formula & symmetry & system & method & remark & result \\
\hline
Cr5Ir & P4/mmm & -1.5% biaxial strain in the (001) plane & PBEsol+DMFT & - & largest screened d-shell local moment in the paramagnetic phase 0.359 μB; maximum short-time (τ = 0) d-shell moment 2.011 μB; m*/m_band 1.284 \\
AuInNi & No. 74 & - & PBEsol+DMFT & - & largest screened d-shell local moment in the paramagnetic phase 0.074 μB; maximum short-time (τ = 0) d-shell moment 0.980 μB; m*/m_band 1.304 \\
TiNb3S4Se4 & P3m1 & at 4.5 GPa & PBEsol+DMFT & - & largest screened d-shell local moment in the paramagnetic phase 0.264 μB; maximum short-time (τ = 0) d-shell moment 1.701 μB; m*/m_band 1.164 \\
As3Sc2Ti & No. 164 & - & PBEsol+DMFT & - & largest screened d-shell local moment in the paramagnetic phase 0.198 μB; maximum short-time (τ = 0) d-shell moment 1.554 μB; m*/m_band 1.208 \\
Se2SnTe2V & No. 10 & - & PBEsol+DMFT & not the ground state & largest screened d-shell local moment in the paramagnetic phase 1.181 μB; maximum short-time (τ = 0) d-shell moment 2.124 μB; m*/m_band 1.802 \\
TiNiAl6 & C2/m & C2/m order with 83% unlike pairs & PBEsol+DMFT & - & largest screened d-shell local moment in the paramagnetic phase 0.159 μB; maximum short-time (τ = 0) d-shell moment 1.671 μB; m*/m_band 1.132 \\
C12H36Br2P4Tc & I-42m & at 2 GPa & PBEsol+DMFT & - & largest screened d-shell local moment in the paramagnetic phase 0.920 μB; maximum short-time (τ = 0) d-shell moment 1.592 μB \\
Au2CrNi & No. 119 & -2.4% [110] uniaxial strain & PBEsol+DMFT & - & largest screened d-shell local moment in the paramagnetic phase 4.099 μB; maximum short-time (τ = 0) d-shell moment 4.223 μB \\
Fe8Co & I4/mmm & - & PBEsol+DMFT & - & largest screened d-shell local moment in the paramagnetic phase 2.016 μB; maximum short-time (τ = 0) d-shell moment 2.471 μB \\
C11b AlCr2 & No. 139 & - & PBEsol+DMFT & - & largest screened d-shell local moment in the paramagnetic phase 0.285 μB; maximum short-time (τ = 0) d-shell moment 1.951 μB; m*/m_band 1.335 \\
CMg2NTi4 & No. 164 & - & PBEsol+DMFT & - & largest screened d-shell local moment in the paramagnetic phase 0.155 μB; maximum short-time (τ = 0) d-shell moment 1.592 μB; m*/m_band 1.169 \\
Br6CsTc & No. 166 & fixed CsTcCl6 cell & PBEsol+DMFT & - & largest screened d-shell local moment in the paramagnetic phase 1.745 μB; maximum short-time (τ = 0) d-shell moment 2.375 μB; m*/m_band 2.413 \\
MoSe2Sn3Te6 & No. 156 & - & PBEsol+DMFT & - & largest screened d-shell local moment in the paramagnetic phase 0.242 μB; maximum short-time (τ = 0) d-shell moment 1.877 μB; m*/m_band 1.056 \\
Ag6MnNi & No. 139 & under 12 GPa & PBEsol+DMFT & - & largest screened d-shell local moment in the paramagnetic phase 3.756 μB; maximum short-time (τ = 0) d-shell moment 3.829 μB \\
Cd2Fe5Ga & No. 123 & - & PBEsol+DMFT & - & largest screened d-shell local moment in the paramagnetic phase 2.604 μB; maximum short-time (τ = 0) d-shell moment 2.777 μB \\
YMnCoGe2 & I-4m2 & - & PBEsol+DMFT & - & largest screened d-shell local moment in the paramagnetic phase 2.328 μB; maximum short-time (τ = 0) d-shell moment 2.816 μB \\
CaFeOS & No. 36 & - & PBEsol+DMFT & - & largest screened d-shell local moment in the paramagnetic phase 3.755 μB; maximum short-time (τ = 0) d-shell moment 3.790 μB \\
CaWMnP2 & I-4m2 & +2% uniaxial strain along [100] & PBEsol+DMFT & - & largest screened d-shell local moment in the paramagnetic phase 2.220 μB; maximum short-time (τ = 0) d-shell moment 2.709 μB \\
Al2Ir3Mn & No. 164 & under 20 GPa & PBEsol+DMFT & - & largest screened d-shell local moment in the paramagnetic phase 3.534 μB; maximum short-time (τ = 0) d-shell moment 3.699 μB \\
MgNiAgIn & P-42m & - & PBEsol+DMFT & - & largest screened d-shell local moment in the paramagnetic phase 0.104 μB; maximum short-time (τ = 0) d-shell moment 0.927 μB; m*/m_band 1.231 \\
TiO (titanium monoxide) & No. 189 & biaxial ε_∥ = +1.5%, (0001) plane & PBEsol+DMFT & - & largest screened d-shell local moment in the paramagnetic phase 0.053 μB; maximum short-time (τ = 0) d-shell moment 1.477 μB; m*/m_band 1.224 \\
Al5CoNi4 & No. 156 & under 4 GPa & PBEsol+DMFT & - & largest screened d-shell local moment in the paramagnetic phase 0.506 μB; maximum short-time (τ = 0) d-shell moment 1.491 μB; m*/m_band 1.548 \\
Al2FeNi & No. 123 & - & PBEsol+DMFT & - & largest screened d-shell local moment in the paramagnetic phase 0.252 μB; maximum short-time (τ = 0) d-shell moment 1.617 μB; m*/m_band 1.352 \\
Fe2MgMnN & No. 123 & biaxial ε_∥ = +2%, (001) plane & PBEsol+DMFT & - & largest screened d-shell local moment in the paramagnetic phase 2.035 μB; maximum short-time (τ = 0) d-shell moment 2.666 μB \\
BiVCl6 & R-3 & - & PBEsol+DMFT & - & largest screened d-shell local moment in the paramagnetic phase 2.014 μB; maximum short-time (τ = 0) d-shell moment 2.241 μB \\
Sc5Ru4Ga & P4/mmm & - & PBEsol+DMFT & - & largest screened d-shell local moment in the paramagnetic phase 0.048 μB; maximum short-time (τ = 0) d-shell moment 1.435 μB; m*/m_band 1.064 \\
FeNi5 & No. 123 & - & PBEsol+DMFT & - & largest screened d-shell local moment in the paramagnetic phase 2.159 μB; maximum short-time (τ = 0) d-shell moment 2.562 μB \\
Fe6GaGe & No. 187 & -3% biaxial strain in (0001), no Poisson relaxation & PBEsol+DMFT & - & largest screened d-shell local moment in the paramagnetic phase 1.425 μB; maximum short-time (τ = 0) d-shell moment 2.158 μB; m*/m_band 3.594 \\
Co2Hf2InIr2Pb & No. 115 & - & PBEsol+DMFT & - & largest screened d-shell local moment in the paramagnetic phase 1.127 μB; maximum short-time (τ = 0) d-shell moment 1.632 μB \\
Al5Ni2Sc & No. 71 & - & PBEsol+DMFT & - & largest screened d-shell local moment in the paramagnetic phase 0.026 μB; maximum short-time (τ = 0) d-shell moment 0.929 μB; m*/m_band 1.046 \\
HfMoS8Sn2 & No. 12 & +1.6% biaxial strain in (001), no Poisson relaxation & PBEsol+DMFT & - & largest screened d-shell local moment in the paramagnetic phase 1.180 μB; maximum short-time (τ = 0) d-shell moment 2.044 μB \\
GeNbRu & No. 187 & - & PBEsol+DMFT & - & largest screened d-shell local moment in the paramagnetic phase 0.104 μB; maximum short-time (τ = 0) d-shell moment 1.732 μB; m*/m_band 1.121 \\